Computed values

| Compound | Space group | System | Functional | Remark | Result |
|---|---|---|---|---|---|
| InMo₃Se₃ | P6₃/m | Bi substitutional on In, on 1 of 4 sublattice sites | r2SCAN meta-GGA | doubtful: it includes the strain energy of another functional's geometry | ΔE_sub 2.27 eV |
| trigonal BaSi₂(11-20) surface | P-3m1 | thickness t = 6.1 Å | DFT (PBEsol) | - | vacuum work function 3.25 eV |
| WTiO₅ | Pmm2 | - | DFT (PBE) | - | a 3.759 angstrom; unit cell dimension b 7.414 angstrom; cell parameter along the c axis 6.136 angstrom; theoretical density 6.054 g/cc; mean nearest-neighbour distance 1.881 angstrom; average distance from Ti to its 4 nearest neighbors 1.913 angstrom |
| Al | - | thin (0001)-oriented layer, ca. 7 Å thick, outermost aluminum exchanged for indium | DFT (PBEsol) | - | mean nearest-neighbour distance 2.824 angstrom; geometric thickness (center to center of the outermost atoms) 5.677 angstrom; first-neighbor distance from a substitutional site to the film's host atoms 3.273 angstrom |